{"formula": "ordered CuGa2S3I0.5Br0.5", "sg": "#1", "xc": "DFT (PBEsol)", "remark": "doubtful", "mh* (harmonic average over directions) [mₑ]": 0.979}
{"formula": "SnC2N2Te2", "sg": "P-1", "xc": "DFT-LDA", "mh* (harmonic average over directions) [mₑ]": 0.426}
{"formula": "Ag1 Al1 Li1 S4 Sc1", "sg": "#82", "xc": "DFT (PBEsol)", "mh* (harmonic average over directions) [mₑ]": 1.895, "Hill-averaged shear modulus GH [GPa]": 13.33, "Hill Young's modulus EH [GPa]": 36.90, "second-order elastic constant C11 [GPa]": 64.28, "second-order elastic constant C12 [GPa]": 49.40}
{"formula": "Ca4 O10 Zr3", "sg": "#139", "case": "at 4 GPa", "xc": "r²SCAN+rVV10", "mh* (harmonic average over directions) [mₑ]": 1.355}